Simulation summary

rev-vdW-DF2 run on Mg2Cd2SeS3 (P1) (remark: doubtful) finished: reciprocal of the direction-averaged inverse hole effective mass = 0.563 m0
HISS run on FePd4Au (Pmmm) finished: density of states within about 0.4 eV of the Fermi energy = 0.345 states/eV per atom, spin polarisation of the electronic states near the Fermi level = -29.65 %, maximum spin magnetic moment on a single atom = 3.661 μB
DD-r²SCANH run on AlSc2Ga2N5 (R-3m) finished: calculated lowest direct band-gap energy E_dir = 2.837 eV
rVV10 run on SiSe2 (Ibam) (remark: doubtful: it relaxed to a cell whose proportions differ from the given one's by over 8%) finished: lowest optical phonon frequency at Γ (imaginary shown as negative) = 54.52 cm^-1